First-principles data

crystal & space group & case & method & remark & result \\
\hline
alpha-Al$_{2}$O$_{3}$ & - & Tc dopant on an Al site, in its lowest form at each charge & DD-r2SCAN & the supercell may bias an open shell's anisotropy; not checked against measurements & slope of the formation energy with tensile biaxial strain in the (001) plane (charge 0) -212 meV/%; slope of the formation energy with tensile strain under uniaxial stress along [100] (charge 0, minimum over orientations) -82 meV/%; slope of the formation energy with tensile strain under uniaxial stress along [100] (charge 0, maximum over orientations) -63 meV/% \\
α-quartz SiO2 & P3221 & Hf on Si's site next to S on O's site, in its lowest form at each charge & HSE06 & the supercell may bias an open shell's anisotropy; not checked against measurements & slope of the formation energy with tensile biaxial strain in the (001) plane (charge +1, Fermi level at the valence band top) -84 meV/%; slope of the formation energy with tensile strain under uniaxial stress along [100] (charge +1, Fermi level at the valence band top, minimum over orientations) -86 meV/%; slope of the formation energy with tensile strain under uniaxial stress along [100] (charge +1, Fermi level at the valence band top, maximum over orientations) 47 meV/% \\
rutile SnO2 & P42/mnm & Ir on Sn's site, in its lowest form at each charge & HSE06 & the supercell may bias an open shell's anisotropy; not checked against measurements & slope of the formation energy with tensile biaxial strain in the (001) plane (charge 0) 87 meV/%; slope of the formation energy with tensile strain under uniaxial stress along [100] (charge 0) 18 meV/% \\
monoclinic HfO$_{2}$ & - & complex of a Sc dopant on a Hf site and a Ta dopant on a Hf site, in its lowest form at each charge & HSEsol & the supercell may bias an open shell's anisotropy; not checked against measurements & slope of the formation energy with tensile biaxial strain in the (001) plane (charge -1, Fermi level at the valence band top) 21 meV/%; slope of the formation energy with tensile strain under uniaxial stress along [100] (charge -1, Fermi level at the valence band top) -49 meV/% \\
monoclinic ZrO$_{2}$ & - & complex of a Mg dopant on a Zr site and an Y dopant on a Zr site, in its lowest form at each charge & r2SCAN & the supercell may bias an open shell's anisotropy; not checked against measurements & slope of the formation energy with tensile biaxial strain in the (001) plane (charge 0) -68 meV/%; slope of the formation energy with tensile strain under uniaxial stress along [100] (charge 0) -79 meV/% \\
hexagonal La$_{2}$O$_{3}$ & P$\bar{3}$m1 & complex of a F dopant on an O site and a Hf dopant on a La site, in its lowest form at each charge & DD-r2SCAN & the supercell may bias an open shell's anisotropy; not checked against measurements & slope of the formation energy with tensile biaxial strain in the (001) plane (charge -1, Fermi level at the valence band top) -84 meV/%; slope of the formation energy with tensile strain under uniaxial stress along [100] (charge -1, Fermi level at the valence band top, minimum over orientations) -84 meV/%; slope of the formation energy with tensile strain under uniaxial stress along [100] (charge -1, Fermi level at the valence band top, maximum over orientations) 32 meV/% \\
HfZrO4 & Pc & Sr on Hf's site next to Ti on Hf's site, an ordered alloy, in its lowest form at each charge & r2SCAN & the pair may not be bound; the supercell may bias an open shell's anisotropy; not checked against measurements & slope of the formation energy with tensile biaxial strain in the (001) plane (charge -4, Fermi level at the valence band top) -227 meV/%; slope of the formation energy with tensile strain under uniaxial stress along [100] (charge -4, Fermi level at the valence band top) 4 meV/% \\
rocksalt MgO & - & complex of a Ga dopant on a Mg site and a Sc dopant on a Mg site, in its lowest form at each charge & HSE06 & the supercell may bias an open shell's anisotropy; not checked against measurements & slope of the formation energy with tensile biaxial strain in the (001) plane (charge -1, Fermi level at the valence band top, minimum over orientations) -287 meV/%; slope of the formation energy with tensile biaxial strain in the (001) plane (charge -1, Fermi level at the valence band top, maximum over orientations) -247 meV/%; slope of the formation energy with tensile strain under uniaxial stress along [110] (charge -1, Fermi level at the valence band top, minimum over orientations) -159 meV/%; slope of the formation energy with tensile strain under uniaxial stress along [110] (charge -1, Fermi level at the valence band top, maximum over orientations) -77 meV/% \\
β-Si$_{3}$N$_{4}$ & P6$_{3}$/m & complex of an Al dopant on a Si site and a C dopant on a N site, in its lowest form at each charge & r2SCAN & the supercell may bias an open shell's anisotropy; not checked against measurements & slope of the formation energy with tensile biaxial strain in the (001) plane (charge +1, Fermi level at the valence band top) -311 meV/%; slope of the formation energy with tensile strain under uniaxial stress along [100] (charge +1, Fermi level at the valence band top, minimum over orientations) -133 meV/%; slope of the formation energy with tensile strain under uniaxial stress along [100] (charge +1, Fermi level at the valence band top, maximum over orientations) -51 meV/% \\
beta-Ga$_{2}$O$_{3}$ & C2/m & complex of a Mg dopant on a Ga site and a Zn dopant on a Ga site, in its lowest form at each charge & HSE06 & the spin is unsure; the supercell may bias an open shell's anisotropy; not checked against measurements & slope of the formation energy with tensile biaxial strain in the (001) plane (charge 0) -204 meV/%; slope of the formation energy with tensile strain under uniaxial stress along [100] (charge 0) -94 meV/% \\
zircon (ZrSiO$_{4}$) & - & complex of an Al dopant on a Si site and a P dopant on a Si site, in its lowest form at each charge & HSE06 & the supercell may bias an open shell's anisotropy; not checked against measurements & slope of the formation energy with tensile biaxial strain in the (001) plane (charge +1, Fermi level at the valence band top) -48 meV/%; slope of the formation energy with tensile strain under uniaxial stress along [100] (charge +1, Fermi level at the valence band top, minimum over orientations) -57 meV/%; slope of the formation energy with tensile strain under uniaxial stress along [100] (charge +1, Fermi level at the valence band top, maximum over orientations) 12 meV/% \\
fluorite CaF$_{2}$ & - & complex of a La dopant on a Ca site and a vacant F site, in its lowest form at each charge & HSE06 & the supercell may bias an open shell's anisotropy; not checked against measurements & slope of the formation energy with tensile biaxial strain in the (001) plane (charge -1, Fermi level at the valence band top, minimum over orientations) -152 meV/%; slope of the formation energy with tensile biaxial strain in the (001) plane (charge -1, Fermi level at the valence band top, maximum over orientations) -143 meV/%; slope of the formation energy with tensile strain under uniaxial stress along [110] (charge -1, Fermi level at the valence band top, minimum over orientations) -39 meV/%; slope of the formation energy with tensile strain under uniaxial stress along [110] (charge -1, Fermi level at the valence band top, maximum over orientations) -35 meV/% \\
zircon-type HfSiO$_{4}$ & - & complex of a Si antisite on the Hf site and a Ti dopant on a Hf site, in its lowest form at each charge & DD-r2SCAN & the supercell may bias an open shell's anisotropy; not checked against measurements & slope of the formation energy with tensile biaxial strain in the (001) plane (charge +1, Fermi level at the valence band top) 520 meV/%; slope of the formation energy with tensile strain under uniaxial stress along [100] (charge +1, Fermi level at the valence band top, minimum over orientations) 213 meV/%; slope of the formation energy with tensile strain under uniaxial stress along [100] (charge +1, Fermi level at the valence band top, maximum over orientations) 281 meV/% \\
cubic Sc$_{2}$O$_{3}$ & Ia$\bar{3}$ & complex of an Al dopant on a Sc site and a N dopant on an O site, in its lowest form at each charge & HSE06 & the supercell may bias an open shell's anisotropy; not checked against measurements & slope of the formation energy with tensile biaxial strain in the (001) plane (charge +2, Fermi level at the valence band top, minimum over orientations) -61 meV/%; slope of the formation energy with tensile biaxial strain in the (001) plane (charge +2, Fermi level at the valence band top, maximum over orientations) 122 meV/%; slope of the formation energy with tensile strain under uniaxial stress along [110] (charge +2, Fermi level at the valence band top, minimum over orientations) -70 meV/%; slope of the formation energy with tensile strain under uniaxial stress along [110] (charge +2, Fermi level at the valence band top, maximum over orientations) 84 meV/% \\
cubic Y$_{2}$O$_{3}$ & - & complex of a Ca dopant on an Y site and a Hf dopant on an Y site, in its lowest form at each charge & DD-r2SCAN & the supercell may bias an open shell's anisotropy; not checked against measurements & slope of the formation energy with tensile biaxial strain in the (001) plane (charge +1, Fermi level at the valence band top, minimum over orientations) 33 meV/%; slope of the formation energy with tensile biaxial strain in the (001) plane (charge +1, Fermi level at the valence band top, maximum over orientations) 55 meV/%; slope of the formation energy with tensile strain under uniaxial stress along [110] (charge +1, Fermi level at the valence band top, minimum over orientations) -5 meV/%; slope of the formation energy with tensile strain under uniaxial stress along [110] (charge +1, Fermi level at the valence band top, maximum over orientations) 49 meV/% \\
Si2N2O & Cmc21 & vanadium (V, which isn't a vacancy) on Si's site, in its lowest form at each charge & HSE06 & the supercell may bias an open shell's anisotropy; not checked against measurements & slope of the formation energy with tensile biaxial strain in the (001) plane (charge 0) -119 meV/%; slope of the formation energy with tensile strain under uniaxial stress along [100] (charge 0) -68 meV/% \\